{"compound": "ordered CdS₀.₇₅Se₀.₂₅", "space_group": "Cm, No. 8", "system": "(010) facet, 6.4 Å film", "method": "PBE", "average nearest-neighbor distance [angstrom]": 2.517, "slab thickness between the outermost nuclei [angstrom]": 4.715, "minimum nearest-neighbour distance [angstrom]": 2.465}
{"compound": "Fe₅Co", "space_group": "Cmmm, No. 65", "system": "(010) facet, 17.9 Å film", "method": "PBEsol", "average nearest-neighbor distance [angstrom]": 2.411, "slab thickness between the outermost nuclei [angstrom]": 15.84, "minimum nearest-neighbour distance [angstrom]": 2.395}
{"compound": "PdBiSb", "space_group": "P1̄, No. 2", "system": "(001) facet, 12.6 Å film", "method": "PBE", "average nearest-neighbor distance [angstrom]": 2.783, "slab thickness between the outermost nuclei [angstrom]": 10.68, "minimum nearest-neighbour distance [angstrom]": 2.714}
{"compound": "Pb₃SnO₄", "space_group": "Pmm2, No. 25", "system": "two-dimensional structure, 2 layers", "method": "rev-vdW-DF2", "average nearest-neighbor distance [angstrom]": 2.268, "separation of the outermost nuclei along the surface normal [angstrom]": 7.564, "average layer spacing d_avg [angstrom]": 5.120}
{"compound": "MgPdO₂", "space_group": "R3̄m, No. 166", "system": "(101̄0) facet, 3.5 Å film", "method": "PBEsol", "average nearest-neighbor distance [angstrom]": 1.998, "slab thickness between the outermost nuclei [angstrom]": 2.775, "minimum nearest-neighbour distance [angstrom]": 1.966}
{"compound": "wurtzite GaSb", "system": "(101̄0) facet, 15.2 Å film", "method": "r2SCAN", "average nearest-neighbor distance [angstrom]": 2.632, "slab thickness between the outermost nuclei [angstrom]": 13.06, "minimum nearest-neighbour distance [angstrom]": 2.571}
{"compound": "In₅GaSe₄S₂", "space_group": "Cm, No. 8", "system": "two-dimensional structure, 2 layers", "method": "PBE+D3(BJ)", "average nearest-neighbor distance [angstrom]": 2.550, "separation of the outermost nuclei along the surface normal [angstrom]": 13.73, "average layer spacing d_avg [angstrom]": 8.221}
{"compound": "Ga₃As₂Sb", "space_group": "P3m1, No. 156", "system": "(112̄0) facet, 4.1 Å film", "method": "PBEsol", "average nearest-neighbor distance [angstrom]": 2.451, "slab thickness between the outermost nuclei [angstrom]": 2.940, "minimum nearest-neighbour distance [angstrom]": 2.415}
{"compound": "Co2ZrSi2", "space_group": "I4/mmm", "system": "(100) surface, 3.7 Å film", "method": "PBEsol", "average nearest-neighbor distance [angstrom]": 2.309, "slab thickness between the outermost nuclei [angstrom]": 2.461, "minimum nearest-neighbour distance [angstrom]": 2.214}
{"compound": "ordered WSi₀.₅Ge₁.₅", "space_group": "Amm2, No. 38", "system": "(010) facet, 9.4 Å film", "method": "PBE", "average nearest-neighbor distance [angstrom]": 2.571, "slab thickness between the outermost nuclei [angstrom]": 7.471, "minimum nearest-neighbour distance [angstrom]": 2.524}
{"compound": "RuNiAl2", "space_group": "P4/mmm", "system": "(110) surface, 4.2 Å film", "method": "PBEsol", "average nearest-neighbor distance [angstrom]": 2.467, "slab thickness between the outermost nuclei [angstrom]": 2.137, "minimum nearest-neighbour distance [angstrom]": 2.445}
{"compound": "CoNiGeSi", "space_group": "Pmm2, No. 25", "system": "(110) facet, 6.8 Å film", "method": "PBE", "average nearest-neighbor distance [angstrom]": 2.336, "slab thickness between the outermost nuclei [angstrom]": 4.760, "minimum nearest-neighbour distance [angstrom]": 2.224}